DFT results

Compound, Space group, Theory, Result
OsLaGeSi, P2_1/m, r²SCAN, EFG Vzz (La) -3.83 ×10²¹ V/m²; electric field gradient asymmetry η at the lanthanum nucleus 0.98; absolute value of the nuclear quadrupole coupling constant of lanthanum 19.1 MHz; highest La NQR frequency 3.66 MHz; EFG Vzz (Ge) -9.90 ×10²¹ V/m²; electric field gradient asymmetry η at the germanium nucleus 0.98
TlSrNpBr6 (thallium strontium neptunium bromide), P-31c, r²SCAN+U, EFG Vzz (Br) -7.82 ×10²¹ V/m²; electric field gradient asymmetry η at the bromine nucleus 0.73; absolute value of the nuclear quadrupole coupling constant of bromine 58.4 MHz; highest Br NQR frequency 31.7 MHz
SrAg6O4 (strontium silver oxide), Pnna, r²SCAN, EFG Vzz (Sr) -4.85 ×10²¹ V/m²; electric field gradient asymmetry η at the strontium nucleus 0.33; absolute value of the nuclear quadrupole coupling constant of strontium 35.8 MHz; highest Sr NQR frequency 5.91 MHz
La8CoRh2Ir intermetallic, P2/m, r²SCAN, EFG Vzz (Co) -5.68 ×10²¹ V/m²; electric field gradient asymmetry η at the cobalt nucleus 0.31; absolute value of the nuclear quadrupole coupling constant of cobalt 57.7 MHz; highest Co NQR frequency 12.2 MHz; EFG Vzz (Rh) -7.58 ×10²¹ V/m²; electric field gradient asymmetry η at the rhodium nucleus 0.66
MgRhSi, Pnma, r²SCAN, EFG Vzz (Mg) -1.00 ×10²¹ V/m²; electric field gradient asymmetry η at the magnesium nucleus 0.01; absolute value of the nuclear quadrupole coupling constant of magnesium 4.84 MHz; highest Mg NQR frequency 1.45 MHz; EFG Vzz (Rh) 2.99 ×10²¹ V/m²; electric field gradient asymmetry η at the rhodium nucleus 0.91
Sc3Au2Ga3, P-62m, r²SCAN, EFG Vzz (Sc) 2.68 ×10²¹ V/m²; electric field gradient asymmetry η at the scandium nucleus 0.84; absolute value of the nuclear quadrupole coupling constant of scandium 14.3 MHz; highest Sc NQR frequency 2.82 MHz; EFG Vzz (Ga) -6.45 ×10²¹ V/m²; electric field gradient asymmetry η at the gallium nucleus 0.15
CrPd3H (chromium palladium hydride), Pm-3m, r²SCAN, EFG Vzz (Cr) 0.00 ×10²¹ V/m²; EFG Vzz (Pd) -2.07 ×10²¹ V/m²; electric field gradient asymmetry η at the palladium nucleus 0.00; absolute value of the nuclear quadrupole coupling constant of palladium 33.0 MHz; highest Pd NQR frequency 9.91 MHz; EFG Vzz (H) 0.00 ×10²¹ V/m²
LiBaUN3 (lithium barium uranium nitride), P2_1/m, r²SCAN, EFG Vzz (Li) -0.099 ×10²¹ V/m²; electric field gradient asymmetry η at the lithium nucleus 0.90; absolute value of the nuclear quadrupole coupling constant of lithium 0.095 MHz; highest Li NQR frequency 0.054 MHz; EFG Vzz (Ba) -16.3 ×10²¹ V/m²; electric field gradient asymmetry η at the barium nucleus 0.20
C20H20F6O4PS8, P-1, r²SCAN+rVV10, EFG Vzz (P) 0.42 ×10²¹ V/m²; electric field gradient asymmetry η at the phosphorus nucleus 0.56
Na2LaAtO6, R-3, r²SCAN, EFG Vzz (Na) 1.07 ×10²¹ V/m²; electric field gradient asymmetry η at the sodium nucleus 0.00; absolute value of the nuclear quadrupole coupling constant of sodium 2.68 MHz; highest Na NQR frequency 1.34 MHz; EFG Vzz (La) 5.16 ×10²¹ V/m²; electric field gradient asymmetry η at the lanthanum nucleus 0.00
C17H10FN3O2, P-1, r²SCAN+rVV10, EFG Vzz (F) 27.0 ×10²¹ V/m²; electric field gradient asymmetry η at the fluorine nucleus 0.17
CsAgCo2Cl6 (cesium silver cobalt chloride), C2/c, r²SCAN+U+rVV10, EFG Vzz (Co) 0.51 ×10²¹ V/m²; electric field gradient asymmetry η at the cobalt nucleus 0.77; absolute value of the nuclear quadrupole coupling constant of cobalt 5.14 MHz; highest Co NQR frequency 1.03 MHz
La2CuSe (lanthanum copper selenide), Cmcm, r²SCAN+rVV10, EFG Vzz (Cu) 5.75 ×10²¹ V/m²; electric field gradient asymmetry η at the copper nucleus 0.00; absolute value of the nuclear quadrupole coupling constant of copper 30.6 MHz; highest Cu NQR frequency 15.3 MHz; EFG Vzz (Se) -0.99 ×10²¹ V/m²; electric field gradient asymmetry η at the selenium nucleus 0.16
C9H13ClN2O6, P21, r²SCAN+rVV10, EFG Vzz (Cl) 1.63 ×10²¹ V/m²; electric field gradient asymmetry η at the chlorine nucleus 0.94; absolute value of the nuclear quadrupole coupling constant of chlorine 3.21 MHz; highest Cl NQR frequency 1.83 MHz
Ba3V(BO3)3, R-3, r²SCAN+U, EFG Vzz (Ba) -11.0 ×10²¹ V/m²; electric field gradient asymmetry η at the barium nucleus 0.41; absolute value of the nuclear quadrupole coupling constant of barium 62.5 MHz; highest Ba NQR frequency 32.1 MHz; EFG Vzz (B) 2.69 ×10²¹ V/m²; electric field gradient asymmetry η at the boron nucleus 0.14
Ag2BiAuCl6 (silver bismuth gold chloride), P1, r²SCAN+rVV10, EFG Vzz (Bi) 16.3 ×10²¹ V/m²; electric field gradient asymmetry η at the bismuth nucleus 0.31; absolute value of the nuclear quadrupole coupling constant of bismuth 166 MHz; highest Bi NQR frequency 27.4 MHz
Ba3TiO5, I4/mcm, r²SCAN, EFG Vzz (Ti) -2.34 ×10²¹ V/m²; electric field gradient asymmetry η at the titanium nucleus 0.00; absolute value of the nuclear quadrupole coupling constant of titanium 14.0 MHz; highest Ti NQR frequency 3.00 MHz
V6CrMn2 intermetallic, C2/m, r²SCAN, EFG Vzz (Cr) 0.82 ×10²¹ V/m²; electric field gradient asymmetry η at the chromium nucleus 0.51; absolute value of the nuclear quadrupole coupling constant of chromium 2.99 MHz; highest Cr NQR frequency 1.56 MHz; EFG Vzz (Mn) 2.44 ×10²¹ V/m²; electric field gradient asymmetry η at the manganese nucleus 0.09
Rb2GdYSe4 (rubidium gadolinium yttrium selenide), P-3m1, r²SCAN+rVV10, EFG Vzz (Rb) -5.82 ×10²¹ V/m²; electric field gradient asymmetry η at the rubidium nucleus 0.00; absolute value of the nuclear quadrupole coupling constant of rubidium 18.8 MHz; highest Rb NQR frequency 9.40 MHz; EFG Vzz (Gd) 2.67 ×10²¹ V/m²; electric field gradient asymmetry η at the gadolinium nucleus 0.02
Li3Mg2RuO6, C2/m, r²SCAN, EFG Vzz (Mg) 0.31 ×10²¹ V/m²; electric field gradient asymmetry η at the magnesium nucleus 0.26; absolute value of the nuclear quadrupole coupling constant of magnesium 1.52 MHz; highest Mg NQR frequency 0.449 MHz; EFG Vzz (Ru) 0.73 ×10²¹ V/m²; electric field gradient asymmetry η at the ruthenium nucleus 0.75
Rb4FeS4 (rubidium iron sulfide), P4_2/nmc, r²SCAN+rVV10, EFG Vzz (Rb) 3.45 ×10²¹ V/m²; electric field gradient asymmetry η at the rubidium nucleus 0.19; absolute value of the nuclear quadrupole coupling constant of rubidium 11.1 MHz; highest Rb NQR frequency 5.61 MHz; EFG Vzz (Fe) 0.97 ×10²¹ V/m²; electric field gradient asymmetry η at the iron nucleus 0.00
SnCdAg2Se2S2, C2, r²SCAN+rVV10, EFG Vzz (Se) 26.5 ×10²¹ V/m²; electric field gradient asymmetry η at the selenium nucleus 0.45; EFG Vzz (S) 11.0 ×10²¹ V/m²; electric field gradient asymmetry η at the sulfur nucleus 0.53; absolute value of the nuclear quadrupole coupling constant of sulfur 18.4 MHz; highest S NQR frequency 9.64 MHz
La8Zn2Sn intermetallic, C2/m, r²SCAN, EFG Vzz (Zn) -1.93 ×10²¹ V/m²; electric field gradient asymmetry η at the zinc nucleus 0.51; absolute value of the nuclear quadrupole coupling constant of zinc 5.68 MHz; highest Zn NQR frequency 1.63 MHz; EFG Vzz (Sn) -6.84 ×10²¹ V/m²; electric field gradient asymmetry η at the tin nucleus 0.31
KAu(NO3)4, P21/c, r²SCAN, EFG Vzz (K) 1.12 ×10²¹ V/m²; electric field gradient asymmetry η at the potassium nucleus 0.79; absolute value of the nuclear quadrupole coupling constant of potassium 1.64 MHz; highest K NQR frequency 0.900 MHz